{"formula": "PdS (palladium sulfide)", "sg": "P6₃/mmc", "xc": "r²SCAN", "lattice parameter along the a axis [Å]": 3.600, "c lattice constant [Å]": 5.782, "mass per unit volume [g/cm^3]": 7.086, "mean NN distance [Å]": 2.532, "mean nearest-neighbour (NN) distance of sulfur for a coordination number of 6 [Å]": 2.532, "measured": "PdS (B34, P42/m): density = 6.6 g/cm³"}
{"formula": "Ni₄CuIn", "sg": "F4̄3m", "case": "neutral In monovacancy (VIn), 24-atom cell, from the pure elements", "xc": "DFT-LDA", "remark": "not the ground state; doubtful: it includes the strain energy of another functional's geometry", "E_form [eV]": 3.38}
{"formula": "Hf₄Ti₃C₂N₅", "sg": "R3m", "case": "Bi-on-Hf substitution (BiHf) (site 2 of 4), 8.33% Bi", "xc": "GGA-PBEsol", "DOS near E_F (about ±0.4 eV) [states/eV per atom]": 0.293}
{"formula": "Sn₂TiTe₆", "sg": "P3̄1m", "xc": "MACE-MPA-0 (machine-learned potential)", "remark": "doubtful: it includes the strain energy of another functional's geometry", "formation energy from the elements [eV atom⁻¹]": -0.33}
{"formula": "CuGa2PS2", "sg": "I-4m2", "xc": "r²SCAN", "bulk elastic modulus [GPa]": 86}
{"formula": "TaWSe3Te", "sg": "P3m1", "case": "Nb substituting for Ta (next to 3 Se and 3 Te), 1 in 8", "xc": "HSE03", "remark": "doubtful: the cells may differ in a second way, such as a distortion that only some of them made, so their differences needn't come from the stated change", "DOS near E_F (about ±0.4 eV) [states/eV per atom]": 0.310}
{"formula": "MgMoF₆", "sg": "P3̄1c", "xc": "HSE", "remark": "doubtful", "calculated widest gap in the density of states around E_F [eV]": 2.220}
{"formula": "Ti₂NbNi₃Cu₃Al₃", "sg": "Imm2", "xc": "r²SCAN", "cell volume per atom [Å³ per atom]": 13.1}
{"formula": "Na5WNO4", "sg": "Cmc21", "case": "Si substituting for N, 1 in 4", "xc": "DSH", "remark": "doubtful: the run may have ended in a false, metastable or unconverged electronic or spin state", "calculated widest gap in the density of states around E_F [eV]": 1.866, "calculated energy gap between occupied and unoccupied states [eV]": 0.000, "largest local magnetic moment (spin contribution) [μB]": 0.300}
{"formula": "Ti₃N", "sg": "R3̄c", "case": "(101̄0) slab, 7.3 Å film", "xc": "HSE", "remark": "doubtful: it includes the strain energy of another functional's geometry", "surface energy [J/m^2]": 2.51}
{"formula": "RhBi₄", "sg": "C2/m", "case": "neutral Rh monovacancy (VRh), 30-atom cell", "xc": "r2SCAN+rVV10", "DOS near E_F (about ±0.4 eV) [states/eV per atom]": 0.517}
{"formula": "Ni₂CuBi₄", "sg": "P2₁/m", "xc": "WC", "DOS near E_F (about ±0.4 eV) [states/eV per atom]": 0.405}
{"formula": "TiRuRhIn", "sg": "F-43m", "xc": "N12", "DOS near E_F (about ±0.2 eV) [states/eV per atom]": 0.157, "average v_F [10⁵ m/s]": 3.239}
{"formula": "Ge₈S₃Se₄Te", "sg": "Pm", "case": "neutral Ge monovacancy (VGe) (site 4 of 8), 32-atom cell", "xc": "B3LYP", "remark": "doubtful", "calculated widest gap in the density of states around E_F [eV]": 0.994}
{"formula": "TiVO4", "sg": "P21/m", "case": "(010) surface, 5.5 Å film", "xc": "r²SCAN", "valence band maximum below the vacuum level [eV]": 5.29}
{"formula": "TaNbAgS₄", "case": "neutral Nb monovacancy (VNb) in a sheet, 28-atom cell, from the pure elements", "xc": "PET-MAD-S 1.6 (machine-learned potential)", "E_form [eV]": 4.76}